Task: estimate the GGA-PBEsol result for rhombohedral ordered Zn0.5Hg0.5O [R-3m] (remark: doubtful).
Answer: average nearest-neighbor distance ⟨d_NN⟩ 2.015 Å

Task: estimate the PET-OMat-S (machine-learned potential) result for rhombohedral Al2B2GaP5 [R3m].
Answer: modulus of rigidity (Hill average) 59.03 GPa, modulus of elasticity (Hill average) 147.8 GPa, stiffness matrix element C11 172.7 GPa, stiffness matrix element C12 51.65 GPa, stiffness matrix element C13 54.20 GPa and stiffness matrix element C33 236.2 GPa

Task: estimate the r²SCAN result for rhombohedral AlGa2N5Sc2 [R3m].
Answer: static k value 47.8

Q: What does SevenNet-l3i5+D3(BJ) (machine-learned potential) give for tetragonal Cl2FHSr2 [P-4m2]?
A: The E_form is -2.56 eV/atom.

Task: estimate the GGA-PBEsol result for Nowotny–Juza lithium zinc nitride.
Answer: modulus of rigidity (Hill average) 93.59 GPa, modulus of elasticity (Hill average) 225.7 GPa, stiffness matrix element C11 293.3 GPa, stiffness matrix element C12 44.96 GPa and stiffness matrix element C44 77.37 GPa

Q: What does PBEsol+DMFT give for tetragonal N2STi2 [I4/mmm] (at the lattice parameters of Hf2N2S)?
A: The largest screened d-shell local moment in the paramagnetic phase is 0.000 μB and the maximum instantaneous local moment of a d shell is 1.344 μB.

Q: What does r2SCAN+D3(BJ) give for tetragonal Li3PS4 (lithium orthothiophosphate) [I-42m] (remark: without LO-TO splitting)?
A: The highest optical phonon frequency at Γ is 541 cm-1.

Q: What does HSE give for tetragonal WB (tungsten monoboride) [I41/amd] (at the lattice parameters of VB)?
A: The theoretical energy band gap is 0.00 eV.
In the lab, unstrained WB (I41/amd) shows a band gap of 0 eV (a metal, no gap).

Q: What does r²SCAN give for orthorhombic BaO3Zn2 [Immm]?
A: The V/N is 13.3 Å³/atom.

Task: estimate the v2-sregTM result for rutile vanadium(IV) oxide [P42/mnm] (ε_biax = +1.5% in the (110) plane, all other strains zero).
Answer: magnetic moment 0.33 μB/atom

Q: What does HSE12s give for orthorhombic CaCdCu4O6 [Pmm2]?
A: The density of electronic states g(E) within roughly 0.4 eV on either side of the Fermi level is 0.208 states/eV per atom.

Q: What does WC give for orthorhombic Au2CuNiSn2 [Immm] (+0.75% uniaxial strain parallel to [001])?
A: The density of electronic states g(E) within roughly 0.2 eV on either side of the Fermi level is 0.435 states/eV per atom.